Calculated properties

| Compound | Case | Theory | Remark | Si(attacked)–O(leaving) distance [Å] | Internuclear distance r between the attacked silicon and the chlorine of the attacking molecule [Å] | Cl–H distance (Cl from the molecule, H the transferred atom) [Å] | O(leaving)–H(transferred) distance [Å] |
|---|---|---|---|---|---|---|---|
| amorphous Si2N2O | reaction Si-O + HCl → Si-Cl + H-O of one molecule with one Si-O bond, at one 1.6 Å bond picked as typical, with the attacked Si bonded to 3 O and 1 N, and the leaving O to 2 Si at an angle of 145° to the bond, in the product | r2SCAN+rVV10 | a learned potential made the glass; other bonds change too; the attacked bond doesn't fully break | 1.89 | 2.18 | 3.39 | 0.99 |